First-principles data

| Formula | Space group | Method | Result | expt. |
|---|---|---|---|---|
| stibnite (Sb$_{2}$S$_{3}$) | Pnma | PBE | ρ 4.24 g cm⁻³; energy relative to competing phases -60 meV/atom; cohesion energy 3.18 eV atom⁻¹ | density 4.562 g/cm³ (orthorhombic, 298 K), cohesive energy 3.12 eV per atom (heats of formation) |
| BaCuSn$_{2}$ | Cmcm | PBE | ρ 6.51 g cm⁻³; energy relative to competing phases -5 meV/atom; cohesion energy 3.39 eV atom⁻¹; density of states at the Fermi level 0.48 per eV per atom | - |